DFT results

Compound  Space group  Case  Theory  Remark  Isotropic hyperfine constant a(²⁹Si) [MHz]  Silicon-29 dipolar hyperfine coupling constant (A∥ − A_iso)/2 [MHz]
4H-silicon carbide  P63mc  C vacancy neighboring a Sc-on-Si substitution (VC–ScSi), 4H polytype, charge -2, spin 1/2, on the hexagonal site of C and the quasi-cubic site of Si, about Cs symmetry, nucleus: Si with 4 C at 1.85 to 1.89 Å, 5.25 Å from the atom with the most spin, mean of 2 alike  r2SCAN on HSE06 geometries  the isotropic part lacks core polarization  -10.2  -1.09
diamond cubic Si  Fd-3m  Bi on Si's site next to interstitial N, charge +1, spin 1/2, about Cs symmetry, nucleus: Si with 1 N at 1.76 Å and 3 Si at 2.33 to 2.41 Å, 3.08 Å from the atom with the most spin  PBEsol on HSE06 geometries  sensitive to the k-mesh; the isotropic part lacks core polarization  -50.7  -2.86